PBE run on Nb2AsP in Imm2, (100) surface, 5.0 Å film finished: mean density of states in a window of roughly ±0.2 eV centred on E_F = 0.798 states/eV per atom
r²SCAN run on cobalt disilicide, (111) surface slab, roughly 9 Å in thickness, outermost Si sites occupied by Ta finished: mean density of states in a window of roughly ±0.2 eV centred on E_F = 0.432 states/eV per atom
PBEsol run on MnFeNi2 in I-4m2, (100) surface, 3.6 Å film finished: mean density of states in a window of roughly ±0.2 eV centred on E_F = 1.056 states/eV per atom, spin polarization around the Fermi energy = -61.77 %, maximum site-projected spin moment = 4.073 μ_B
LDA run on ordered W₀.₅Mo₀.₅N (112̄0) in P3m1, 4.3 Å thick finished: mean density of states in a window of roughly ±0.2 eV centred on E_F = 0.494 states/eV per atom
PBEsol run on OsRuB4 in Pmm2, (110) surface, 12.2 Å film finished: mean density of states in a window of roughly ±0.2 eV centred on E_F = 0.296 states/eV per atom
PBE run on elemental tin, (111) surface slab, with a thickness of about 8 Å finished: mean density of states in a window of roughly ±0.2 eV centred on E_F = 0.740 states/eV per atom
LDA run on iron monoboride, (001) surface slab, with a thickness of about 7 Å finished: mean density of states in a window of roughly ±0.2 eV centred on E_F = 0.828 states/eV per atom, spin polarization around the Fermi energy = -63.72 %, maximum site-projected spin moment = 1.535 μ_B
revPBE run on B2 RuAl in Pm-3m, (110) surface, 6.3 Å film finished: mean density of states in a window of roughly ±0.2 eV centred on E_F = 0.887 states/eV per atom
PW91 run on rhombohedral Sb in R-3m, (11-20) surface, 19.5 Å film (remark: doubtful) finished: mean density of states in a window of roughly ±0.2 eV centred on E_F = 0.200 states/eV per atom
LDA run on elemental manganese (1 1 0) in Fm3̄m, 13.5 Å thick (remark: doubtful) finished: mean density of states in a window of roughly ±0.2 eV centred on E_F = 1.447 states/eV per atom
PBE run on NiPd (1 0 0) in Pmmn, 6.7 Å thick finished: mean density of states in a window of roughly ±0.2 eV centred on E_F = 1.831 states/eV per atom, spin polarization around the Fermi energy = -75.81 %, maximum site-projected spin moment = 0.922 μ_B
revPBE run on nickel disilicide in Fm3̄m finished: mean density of states in a window of roughly ±0.2 eV centred on E_F = 0.299 states/eV per atom, average band velocity magnitude at E_F = 6.956 10⁵ m/s
PBE run on L11 PdPt (112̄0) in R3̄m, 5.5 Å thick finished: mean density of states in a window of roughly ±0.2 eV centred on E_F = 1.853 states/eV per atom
r2SCAN+rVV10 run on FeB-type hafnium monosilicide (1 0 0), 17.2 Å thick finished: mean density of states in a window of roughly ±0.2 eV centred on E_F = 0.420 states/eV per atom
PBEsol+U run on RuTiO₄ (1 0 0) in Cmmm, 9.7 Å thick finished: mean density of states in a window of roughly ±0.2 eV centred on E_F = 0.523 states/eV per atom, spin polarization around the Fermi energy = -22.65 %, maximum site-projected spin moment = 1.439 μ_B
LDA run on ordered W₀.₅Mo₀.₅Si₂, (100) surface slab, film thickness ca. 8 Å, Miller indices {001} in the underlying tetragonal lattice, Ge substitution at the outermost Si positions finished: mean density of states in a window of roughly ±0.2 eV centred on E_F = 0.590 states/eV per atom
LDA run on PdTa₂Se₆ in C2/m finished: mean density of states in a window of roughly ±0.2 eV centred on E_F = 0.149 states/eV per atom
BLYP run on titanium monosilicide in Cmmm finished: mean density of states in a window of roughly ±0.2 eV centred on E_F = 0.535 states/eV per atom
LDA run on θ-Ga₂Cu (0 0 1), 17.3 Å thick finished: mean density of states in a window of roughly ±0.2 eV centred on E_F = 0.365 states/eV per atom
LDA run on NiPdGeSi (0 0 1) in P2₁/m, 6.0 Å thick finished: mean density of states in a window of roughly ±0.2 eV centred on E_F = 0.530 states/eV per atom
PBEsol run on calcium subnitride (112̄0) in R3̄m, 5.3 Å thick finished: mean density of states in a window of roughly ±0.2 eV centred on E_F = 0.613 states/eV per atom
PBEsol run on full-Heusler GaZrCo₂ (1 1 0) in Fm3̄m, 6.3 Å thick finished: mean density of states in a window of roughly ±0.2 eV centred on E_F = 0.705 states/eV per atom, maximum site-projected spin moment = 0.000 μ_B
PBEsol run on tungsten digermanide (0 0 1) in I4/mmm, 8.2 Å thick finished: mean density of states in a window of roughly ±0.2 eV centred on E_F = 0.646 states/eV per atom
LDA run on CoCuSn2 in P-3m1, (11-20) surface, 7.9 Å film finished: mean density of states in a window of roughly ±0.2 eV centred on E_F = 0.764 states/eV per atom